Calculations on the reaction 2 RuCl4(g) + 7 [Al(CH3)2Cl]2(g) → Ru2Al3(s) + 11 Al(CH3)Cl2(g) + 17 CH3(g) with ωB97M-V with measured sublimation enthalpies and rev-vdW-DF2's formation energy of the solid (remark: this method missed its lab check) yield a reaction enthalpy at 298 K of 22.23 eV. With B3LYP-D4/C-PCM, we obtain for the first transition state (TS1) in the aqueous reaction of H2O with Si(GeH3)2F-GeH3 (SiGe model cluster, Si-Ge bond cleavage) (3 further explicit waters, in pure water, associative path; at this point: Si-O forms and 2 H transfers) a Si(central)–Ge(leaving) bond length of 2.400 angstrom, a magnitude of the imaginary vibrational frequency of 412 cm⁻¹, a length of the forming Si–O bond of 1.901 angstrom and an angle of the bond being formed to the leaving-group bond of 90 degrees. With r2SCAN+rVV10, we obtain for a 3-layer stack of GaS in AbbA CaaC AccA stacking (site letters run upward through the stack, cations lowercase and anions uppercase) a lattice const. (fixed to the 1L value) of 3.576 angstrom. With detailed balance with unit sticking on r2SCAN+rVV10//rev-vdW-DF2, we obtain for adsorbed TiF4 on the Si termination of C49-TiSi2(021) (indexed with a < c < b) (remark: the same calculation in rev-vdW-DF2 missed its lab check on binding energies) a base-10 logarithm of the desorption rate constant in s⁻¹ at 200 °C of 11.7, a base-10 logarithm of the desorption rate constant in s⁻¹ at 300 °C of 12.2 and a base-10 logarithm of the desorption rate constant in s⁻¹ at 400 °C of 12.5. With r²SCAN, we obtain for an O atom (bonded to 3 In; 3.77 Å from the defect) at interstitial H (charge -1; as H on metal; nearest metals In at 1.8 Å, In at 2.3 Å, In at 2.5 Å, In at 2.5 Å and In at 3.2 Å) in In2O3 in the amorphous phase (remark: such values missed their lab check; a learned potential made the glass; usually not the lowest form at this charge) a ¹⁷O quadrupole coupling constant (C_Q) of 5.36 MHz and an electric field gradient asymmetry parameter of 0.21. With PBE0-D3(BJ)//ωB97X-D3(BJ), we obtain for gaseous CMe2 (name: dimethylcarbon) (remark: this method's mean absolute error is over its lab check's limit; a ground state's spin is unsure) an adiabatic electron affinity (EA_a) of 0.40 eV. Calculations on an As dopant on an Al site in GaAl7N8 (Cm) (alloy with ordered site occupancy, 2a crystallographic site with 4 adjacent nitrogen atoms, 1.90 Å away on average, μi set to the energy per atom of each pure element) with HSE06 (remark: not checked against measurements) yield a midgap formation energy of 5.44 eV, a defect charge state q (EF at midgap) of 2 e, a defect formation energy at the valence band maximum (q = +2) of 0.21 eV, a defect formation energy at the valence band maximum (q = 0) of 6.49 eV and a defect formation energy at the valence band maximum (q = -2) of 15.50 eV. Calculations on B on Si's site in 4H-SiC (P63mc) (4H polytype, charge -1, C3v symmetry, local vibrational mode: the highest of 3, mostly of atoms other than the defect's B, in a phonon gap) with r²SCAN (remark: its lab check passed, but had no case like this) yield a vibrational frequency in the harmonic approximation of 718 cm⁻¹. Calculations on an In atom (bonded to 4 O; 2.97 Å from the defect) at interstitial H (charge -1; as a hydroxyl; nearest metals Zn at 2.5 Å, In at 2.6 Å, In at 2.6 Å, In at 3.0 Å and In at 3.3 Å) in amorphous indium gallium zinc oxide with an atomic ratio of In:Ga:Zn = 10:1:1 with LAK on r2SCAN geometries (remark: such values missed their lab check, which had only other elements; a learned potential made the glass; it may ionize in a larger cell; metals trap two of the electrons, and in HSE06 such forms are almost never as stable as charge +1) yield a ¹¹⁵In quadrupolar coupling constant C_Q of -258 MHz. With optB88-vdW//r2SCAN+rVV10, we obtain for the reaction C5H13O2Si* → C3H7* + C2H6O2Si* at a full inhibitor layer of trimethoxy(propyl)silane (bound by Si(nPr)(OMe)3 → SiC5H13O2* + CH2O* + ½ H2; 2.0 per nm²) on W(110) (clean surface) (in-plane cell area 1.48 nm²) (remark: r2SCAN+rVV10 missed its lab check on layers' densities and losses; the products may lie far above their lowest places) a ΔEr (products adsorbed on the surface) of 1.13 eV. Calculations on C at the Cu/TaN coincidence phase boundary, (111) plane of Cu against the Ta-terminated (0001) plane of WC-type TaN (preferred interstitial site, one solute in every 0.66 nm², 4:3 surface cells coincident, 30° twist, TaN lattice strained by -0.6% and -0.6%) with r²SCAN (remark: not checked against measurements; an idealized interface, with no sites tried inside the TaN; the two sides sheared, so it depends on the coverage) yield an impurity segregation energy, bulk Cu interstitial site as zero (negative = exothermic segregation) of -2.02 eV. With RPBE on rescaled rev-vdW-DF2 geometries, we obtain for substitutional Zn on the Si site 4.5 Å below the Mo/Si-terminated (110) surface of tetragonal MoSi2 (remark: the same calculation in rev-vdW-DF2 missed its lab check on pure metals) a substitution energy of Zn for Si relative to bulk Zn and bulk Si of 1.22 eV.